First-principles data

## MgHfNb2 in Pmm2, orthorhombic, pressure: 8 GPa
PBEsol results
electronic density of states near the Fermi level (within about 0.2 eV): 1.023 states/eV per atom

## Sc2MnS4Cl2 in I4/mmm
MACE-MPA-0 (machine-learned potential) results
average volume per atom: 29.4 A^3/atom